monoclinic Ga3AlP3N in Pm; HSE06; formation energy per atom -0.48 eV atom⁻¹
NaMoCl6 in R-3; OFR2; formation energy per atom -1.20 eV atom⁻¹
BaAg2AuZn in I4mm; PET-MAD-S 1.6 (machine-learned potential); formation energy per atom -0.34 eV atom⁻¹
trigonal SrMgCu2Hg2 in P-3m1; PET-OMAD-S (machine-learned potential); formation energy per atom -0.25 eV atom⁻¹
A15 V3Au in Pm-3n; AM05 (remark: doubtful: it includes the strain energy of another functional's geometry); formation energy per atom -0.08 eV atom⁻¹
trigonal RbBaSbCl6 in P312; MS-B86bl; formation energy per atom -1.66 eV atom⁻¹
WMoVC3 in P-6; RPA@r2SCAN; formation energy per atom -0.14 eV atom⁻¹
orthorhombic Ti3VCN in Imm2; PBEsol; formation energy per atom -0.98 eV atom⁻¹